ScPdAgIn (F4̄3m, #216)
functional: r2SCAN
bare plasma frequency ω_pl: 4.99 eV
Fermi-surface rms average of v_F: 5.78 ×10⁵ m/s
bulk resistivity × electron mean free path: 11.9 ×10⁻¹⁶ Ω m²

La₂Ir₂Si₂B (C2/m, #12)
functional: r2SCAN
heat of formation: -1.01 eV per atom

TiCo₅Ga₄ (P4/mmm, #123)
functional: r2SCAN
theoretical bandgap energy: 0.00 eV

La₂Ru₂Si₂C (C2/m, #12)
functional: r2SCAN
remark: metallic, and in good metals electrons carry most of the heat
K/G: 2.03
longitudinal wave velocity: 5.10 km s⁻¹
shear sound velocity: 2.78 km s⁻¹
Debye sound velocity v_D: 3.10 km s⁻¹
Debye temperature θ_D: 344 K
κ_L,min: 0.83 W/mK

KFeCrF₆ (C2/c, #15)
functional: r²SCAN+U
valence-band separation E_v1 − E_v2 within the VBM spin channel: 0.00 eV
absolute energy difference between the majority- and minority-spin VBMs: 1.45 eV

NpSe4Br6 (P-1)
functional: r²SCAN+rVV10
hole mass along an axis tilted 19° from [110]: 0.93 mₑ
m_h* (19° from c*): 1.7 mₑ
hole mass along an axis tilted 7° from [11̄0]: 5.9 mₑ

KNaIrCl₆ (P3̄1c, #163)
functional: HSE06
theoretical E_g (direct): 1.41 eV

La₂ScAu₂ (P4/mbm, #127)
functional: r2SCAN
Sc NQCC (absolute value): 5.60 MHz
highest NQR transition frequency for Sc: 1.20 MHz

SbB₃O₆ (C2, #5)
functional: r2SCAN
electron effective mass m*: 0.91 mₑ

CaMoNiP₂ (I4̄m2, #119)
functional: r2SCAN
electronic density of states at the Fermi level N(E_F): 0.42 per eV per atom

C₉H₁₂CuN₄O₄ (P1̄, #2)
functional: HSE06
largest magnitude of the magnetisation integrated over one Cu-centred atomic sphere: 0.74 Bohr magnetons

CsGd₃CCl₆ (C2/m, #12)
functional: r²SCAN+rVV10
heat of formation: -2.28 eV per atom